Q: What does PBEsol give for polar orthorhombic (Pca21) HfO₂ with Sc on 6.25% of the cation sites and compensating vacancies on 1.56% of the O sites (on a (111) polar-phase template at -2% epitaxial strain, in its own energetically favored orientation, one Hf₃₀Sc₂O₆₃ quasirandom configuration) (remark: not checked against measurements)?
A: The shortest pseudocubic lattice parameter is 4.988 angstrom, the intermediate edge length of the pseudocubic cell is 5.022 angstrom and the longest edge of the pseudocubic cell is 5.173 angstrom.